Calculated properties

The initial uptake of (2,4-dimethylpentadienyl)(ethylcyclopentadienyl)ruthenium after the inhibitor ethanol (100 Pa; a layer with a one-molecule gap in each cell wherever it stays) on bare TiN(100) versus amorphous SiO2 with 4.1 OH per nm² (precursor at 10 Pa) was studied in transition-state theory on rev-vdW-DF2//r²SCAN+rVV10 (no better than guessing on published processes) (remark: this method missed its lab check on sticking probabilities; first steps on ideal surfaces, not a film's selectivity; one patch of a glass that a learned potential made; the slab has a lower form; this approach missed its lab check on selectivity; uptake on SiO2 is rough; uptake on TiN(100) is rough), where its lg of the uptake rate on TiN(100) relative to that on SiO$_2$, at 250 °C equals -35.9 and its lg of the uptake rate on TiN(100) relative to that on SiO$_2$, at 350 °C equals -31.2.